Computed values

With DFT-r2SCAN, we obtain for Ca on Zr's site next to a vacancy of O in monoclinic ZrO2 (space group P21/c) (in its lowest form at each charge) (remark: not checked against measurements) a lowest principal value of the elastic dipole (positive if it expands the crystal) (charge 0) of 5.0 eV, a middle principal value of the elastic dipole (positive if it expands the crystal) (charge 0) of 6.2 eV and a highest principal value of the elastic dipole (positive if it expands the crystal) (charge 0) of 6.9 eV. With LAK with a full core hole on r2SCAN geometries, we obtain for an O atom (of a hydroxyl; neighbours Ga at 1.85 Å (which has 4 O), In at 2.11 Å (5 O); H at 1.020 Å; 1.02 Å from the defect) at interstitial H (charge +1; as a hydroxyl; nearest metals In at 2.4 Å, Ga at 2.5 Å, Ga at 2.6 Å, Ga at 2.8 Å and Ga at 3.0 Å) in a-InGaZnO (In:Ga:Zn = 1:4:1) (remark: such values missed their lab check; a learned potential made the glass) a shift of the onset of the O K-edge absorption (relative to the same atom without the defect) of 2.37 eV and a shift of the centroid of the O K-edge absorption (relative to the same atom without the defect) of 1.55 eV. Calculations on CoSi2 (space group Fm-3m) (fluorite-type structure, in shear on (110) along [001], other stresses relaxed) with DFT-PBEsol (remark: not checked against measurements; in r2SCAN an instability sets in before the peak) yield an engineering shear strain at the peak stress of 33.2 %. With DFT-HSE06, we obtain for Al(Si)–Be(Si) in 4H-SiC (4H polytype, charge -1, spin 1, on the hexagonal site of Si and the hexagonal site of Si, about C1 symmetry, nucleus: C with 3 Si at 1.85 to 1.87 Å and 1 Al at 2.01 Å, 5.46 Å from the atom with the most spin) (remark: the ground state is unsure) a principal ¹³C hyperfine value (smallest in size) of 1.38 MHz, a principal ¹³C hyperfine value (middle in size) of 1.75 MHz, a principal ¹³C hyperfine value (largest in size) of 18.8 MHz and a core-polarization part of the isotropic ¹³C hyperfine coupling of -6.68 MHz.